Calculated properties

At the scalar-relativistic r²SCAN level, the I + Pt system (two neutral atoms in free space) (collision: head-on, energy: CM frame, electronic state: lowest found) (remark: not checked against measurements) shows a distance of closest approach at 300 eV of 1.024 Å, a distance of closest approach at 1000 eV of 0.769 Å and a distance of closest approach at 3000 eV of 0.566 Å.
At the DD-RSH-CAM level, a Sr-on-In substitution in bixbyite In2O3 (Wyckoff 8a site, 6-fold coordinated by O, mean neighbour distance 2.18 Å) (remark: the host's gap may be too wide; this method missed its lab check) shows a (3+/2+) charge transition level above the VBM of 0.31 eV, a (3+/2+) charge transition level below the CBM of 3.37 eV, a (0/-) charge transition level above the VBM of 1.67 eV and a (0/-) charge transition level below the CBM of 2.01 eV.
According to PBEsol ΔSCF on HSE06 geometries, an O atom (bonded to 3 Al at 1.73 to 1.84 Å; 1.4 Å from the defect's centre; 3.6 Å into the amorphous Al2O3 from the interface at the Ga face (0001) of GaN) at an O vacancy (charge +2; 2.7 Å into the amorphous Al2O3 from the interface at the Ga face (0001) of GaN) in a stack of Al2O3-on-GaN heterostructure with (0001) substrate orientation (remark: atoms' shifts narrowly missed their lab check; one small model of the interface; the glass has partly ordered; includes a wider rearrangement of the stack; atoms move off their sites) has an O 1s core-level shift relative to the same atom in the defect-free structure of 1.55 eV, an initial-state contribution to the O 1s core-level shift relative to the same atom without the defect of 1.31 eV and an O 1s chemical shift due to final-state effects, relative to the same atom in the defect-free system of 0.24 eV.
According to DFT (r2SCAN), L12 Al3Sc Σ5 (210)[001] STGB containing Mn substituted for Sc (0.89 solute atoms/nm²) has a closest Mn-Al approach of 2.66 Å, a grain boundary expansion relative to the clean boundary, measured along the boundary normal of 0.00 Å and a m_Mn, magnetic moment of the Mn solute of 3.38 Bohr magnetons.
At the rev-vdW-DF2//r²SCAN+rVV10 level, the removal of one surface atom as H2O(g) on rearranged form of bare β-Ga2O3(010), after adsorbing 5.1 HF per nm² (1.37 nm² cell) (remark: not checked against measurements; a rebuilt layer, which a real surface needn't reach; an upper bound) shows an energy cost of removal at the easiest site found, with any ligands abstracted from the surface of 2.35 eV.
At the dielectric-dependent range-separated hybrid r²SCAN level, C on Cl's site in free-standing monolayer BiOCl (remark: the same atoms are lower as another defect; one charge is never the lowest in HSE06 (negative U); such values missed their lab check) shows a (2+/+) charge transition level above the VBM of 3.61 eV, a (2+/+) charge transition level below the CBM of 1.32 eV, a vacuum-referenced (+2/+1) charge transition level of -5.20 eV, a (+/0) charge transition level above the VBM of 3.98 eV, a (+/0) charge transition level below the CBM of 0.95 eV and a vacuum-referenced (+1/0) charge transition level of -4.83 eV.
At the RPBE//rev-vdW-DF2 level, SiH2OC(CH3)(CHC(CH3)(O)) adsorbed on Ru(0001) (remark: the same calculation in rev-vdW-DF2 missed its lab check) shows a reaction energy of formation from gaseous CH4, H2O, SiH4 and H2 of 4.77 eV.
According to rev-vdW-DF2, the band of the Si-H stretch of SiH3 bonded to O (the lower in wavenumber of 2 such; one mode per cell) at the reacting site before the step O-SiH3* + H2O → O-SiH2(OH)* + H2 (earlier: SiH3(NiPr2) binds at O-H and loses NiPr2 as HNiPr2) on (101) surface of α-cristobalite SiO2 with 4.9 Q³ silanols/nm² (1.6 nm² per periodic cell) (remark: such values missed their lab check in r2SCAN+rVV10) has a harmonic vibrational wavenumber ν̃ of 2127 cm⁻¹.
At the rev-vdW-DF2//r²SCAN+rVV10 level, the reaction [C4H7O]* + Mo(NtBu)2(NMe2)2 → NMe2* + [C4H7O]Mo(NtBu)2(NMe2)* (Mo(NtBu)2(NMe2)2 = bis(tert-butylimido)bis(dimethylamido)molybdenum) at a full inhibitor layer of butanal (bound by butanal → C4H7O* + ½ H2; 5.6 per nm²), less one molecule per cell, on TiN(100) (clean surface) (in-plane cell area 1.78 nm²) (remark: not checked against measurements; an unconfirmed saddle) shows a TS energy relative to separated reactants of 1.87 eV and an activation energy E_a referenced to the adsorbed state of 2.53 eV.
According to PBEsol on HSE06 geometries, interstitial H (charge -1; 1.7 Å into the amorphous SiO2 from the interface at the C face (000-1) of 4H-SiC; nearest its centre are H at 0.0 Å, Si at 1.5 Å and H at 2.3 Å) in a stack of SiO2 on the (0001) and (000-1) surfaces of 4H-SiC (remark: atoms' shifts narrowly missed their lab check; one small model of the interface; atoms move off their sites) has a defect-induced O 1s BE shift in the initial-state approximation (one atom, 2.6 Å from the defect center) of -1.16 eV, a defect-induced C 1s BE shift in the initial-state approximation (one atom, 2.8 Å from the defect center) of -0.53 eV, a defect-induced O 1s BE shift in the initial-state approximation (one atom, 2.9 Å from the defect center) of -0.29 eV, a defect-induced Si 2p BE shift in the initial-state approximation (one atom, 3.0 Å from the defect center) of -0.66 eV, a defect-induced C 1s BE shift in the initial-state approximation (one atom, 3.1 Å from the defect center) of -0.48 eV and a defect-induced Si 2p BE shift in the initial-state approximation (one atom, 3.1 Å from the defect center) of -0.43 eV.
At the optB88-vdW//r²SCAN+rVV10 level, the reaction HfCp(NMe2)3 → C11H22HfN3* + H* (by C-H scission; HfCp(NMe2)3 = (cyclopentadienyl)tris(dimethylamido)hafnium) at a full inhibitor layer of ethanol (bound by EtOH → C2H5O* + ½ H2; 4.7 per nm²), less one molecule per cell, on bare (111) face of copper (in-plane cell area 1.48 nm²) (remark: not checked against measurements; the inhibitors move aside, over an unknown barrier) shows a TS energy relative to separated reactants of 0.33 eV, an activation energy E_a referenced to the adsorbed state of 1.36 eV, a ΔE_TS, inhibited minus uninhibited surface, each at its best site of 0.86 eV and an E(adsorbed products) − E(separated reactants) of 0.11 eV.
According to DFT (r2SCAN), an O atom (bonded to 3 Zn; 3.04 Å from the defect) at interstitial H (charge -1; as a hydroxyl; nearest metals Ga at 2.3 Å, Zn at 2.4 Å, Zn at 2.7 Å, Zn at 2.8 Å and In at 3.0 Å) in amorphous indium gallium zinc oxide with an atomic ratio of In:Ga:Zn = 1:3:6 (remark: not checked against measurements; a learned potential made the glass; metals trap two of the electrons, and in HSE06 such forms are almost never as stable as charge +1; without the cell's charged background, about 0.2 eV higher per unit of positive charge; with the core hole its sign may differ) has an O 1s BE shift (initial state only) vs. mean O BE of the defect-free film of -0.45 eV and an O 1s binding energy shift in the initial-state approximation, relative to the same atom without the defect of 0.24 eV.
According to PBE0-D3(BJ)//ωB97X-D3(BJ), the reaction CoCl(OH)(g) → Co(OH)(g) + Cl(g) (remark: not checked against measurements) has a BDE at 0 K of 4.48 eV.
According to CCSD(T)//ωB97X-D3(BJ), the formation of the CF3⁺/CF2⁻ ion pair in electron collisions with free C2F5 molecules (parent molecule: pentafluoroethyl radical) (remark: not checked against measurements) has a thermochemical threshold E_th(0 K) of 11.27 eV.
At the one-shot HSE06 on r²SCAN+rVV10 orbitals and geometries level, an isolated slab with 4 metal-atom layers built from bulk non-polar Pbcn ZrO2 in the (100) orientation (orientation given in the axes of a 5.0 × 5.6 × 5.2 Å cell, both faces clean) (remark: not checked against measurements; the Pbcn crystal isn't quite a minimum; the film left that phase as it relaxed, and what it became depends on the search; the k-mesh can miss a band edge) shows an IP (average of both sides) of 8.41 eV, a mean of the top- and bottom-surface EAs of 3.23 eV and a computed bandgap (counting any surface states) of 5.18 eV.
At the DD-PBE0 on r²SCAN geometries level, an Co atom dissolved interstitially in amorphous HfSiO4 (in charge state +3, E_F = (E_VBM + E_CBM)/2, averaged over the most favourable site per cell) (remark: not checked against measurements; a learned potential made the glass) shows a dissolution energy with respect to a free Co atom of -1.50 eV.
At the transition-state theory on r²SCAN+rVV10 level, the reaction H2O(g) → OH* + H* (dissociative adsorption; OH goes to the Si atom and H to the Ge atom) at neighbouring atoms of two dimers in one row (bare Si and bare Ge) on clean (001) surface of silicon with 2×1 periodicity (in-plane supercell area 2.36 nm²) (remark: this method missed its lab check on barriers; the adsorbed state is at another site; the path was followed in a higher electronic state) shows a base-10 logarithm of the rate constant (s⁻¹) at 400 °C, with the adsorbed state as the initial state of 9.6, a base-10 logarithm of the rate constant (s⁻¹) at 600 °C, with the adsorbed state as the initial state of 10.2, a base-10 logarithm of the rate constant (s⁻¹) at 800 °C, with the adsorbed state as the initial state of 10.6 and a base-10 logarithm of the rate constant (s⁻¹) at 1000 °C, with the adsorbed state as the initial state of 10.9.
At the ωB97M-V/C-PCM//B3LYP-D4 level, the aqueous cleavage of the Si-Si bond of Si(OH)3-SiH3 (a cluster model of silicon) by OH⁻ (6 further explicit waters, etchant at 1 mol/L, associative path) (remark: this method missed its lab check) shows a Gibbs energy ΔG of the post-reactive complex relative to the reactants at infinite separation (25 °C) of -126.7 kJ mol⁻¹.
At the RPBE on rescaled r²SCAN geometries level, an isolated 1.14 nm thick (100) slab of Rh in No. 225 (6 atomic layers thick, top surface covered by an ordered oxygen overlayer at 6.9 atoms nm⁻², T = 300 K, current ∥ [001]) (remark: not checked against measurements) shows a width-normalized ballistic conductance at ΔE_F = -0.2 eV of 21.2 G₀/nm, a width-normalized ballistic conductance at ΔE_F = -0.1 eV of 21.3 G₀/nm, a width-normalized ballistic conductance at ΔE_F = +0.1 eV of 21.2 G₀/nm and a width-normalized ballistic conductance at ΔE_F = +0.2 eV of 21.9 G₀/nm.
At the r²SCAN+rVV10 level, a free-standing HfO2 slab (parent phase: tetragonal P42/nmc, orientation: (001), cation layers: 6) (Miller indices refer to a 3.6 × 3.6 × 5.2 Å cell, 1×2 supercell, clean surfaces) (remark: not checked against measurements; it may have no barrier to the lower form; only metastable) shows a specific surface energy (mean of both faces) of 1.77 J m-2, a ΔE vs. bulk monoclinic (P21/c) of 596.8 meV per cation, an E − E_min (E_min: lowest energy found for this film) of 27 meV per cation and a vacuum-level difference ΔE_vac between the two sides (absolute value) of 0.00 eV.
According to r²SCAN-D4//ωB97X-D3(BJ), gaseous MnO3⁻ (singlet, anion of: manganese trioxide) has a singlet–triplet electronic energy gap (E_T − E_S) of 0.25 eV.
According to DFT (r2SCAN), an O atom (bonded to 3 Ga; 2.62 Å from the defect) at an O vacancy (charge 0; the missing O was bonded to 4 Ga; nearest metals Ga at 1.3 Å, Ga at 1.6 Å, Ga at 2.3 Å, Ga at 2.3 Å and Ga at 3.4 Å) in amorphous In-Ga oxide (In:Ga = 1:5) (remark: not checked against measurements; a learned potential made the glass; with the core hole its sign may differ) has an O 1s BE shift (initial state only) vs. mean O BE of the defect-free film of -0.25 eV and an O 1s binding energy shift in the initial-state approximation, relative to the same atom without the defect of 0.45 eV.
According to r²SCAN+rVV10//rev-vdW-DF2, acac* + HCOOH* → Hacac* + HCOO* on Mo(111) (Hacac: acetylacetone (enol), acac: acetylacetonate) (remark: the same calculation in rev-vdW-DF2 missed its lab check) has an activation barrier from reactants adsorbed at infinite separation of 0.78 eV.
According to r²SCAN+rVV10, Sn adatom on free-standing 1H-MoS2 monolayer with a MoS_3 vacancy cut from the upper face, one Mo removed with three of its S neighbours (adsorption geometry, approach from the underside) has a Q_B(Sn) of 0.70 e, a Hirshfeld magnetic moment of Sn of 0.00 Bohr magnetons, a total magnetization of 0 Bohr magnetons, a d_min(Sn–S) of 2.67 Å and a d_min(Sn–Mo) of 3.19 Å.